Calculated properties

crystal  symmetry  functional  band gap by HSE06 [eV]
monoclinic GaFeSrO4  No. 10  hybrid DFT (HSE06)  2.42
monoclinic CuMnO5S  No. 15  hybrid DFT (HSE06)  1.12
orthorhombic MnUO4 (manganese monouranate)  No. 74  hybrid DFT (HSE06)  1.45
tetragonal OsCsTeO6  No. 91  hybrid DFT (HSE06)  1.85
tetragonal CoBa2O3I  No. 129  hybrid DFT (HSE06)  2.08
Fe3O3(OH)2  P21/m  hybrid DFT (HSE06)  1.29
double perovskite OsBa2LiO6  -  hybrid DFT (HSE06)  1.06
LiV2O4  Fd-3m  hybrid DFT (HSE06)  0.50
Ba6Ni2O9  I4/m  hybrid DFT (HSE06)  3.12
orthorhombic Cr2GaAsO8  No. 44  hybrid DFT (HSE06)  1.10
trigonal EuB2O3F2  No. 157  hybrid DFT (HSE06)  4.91
orthorhombic Th2GeO6  No. 68  hybrid DFT (HSE06)  6.09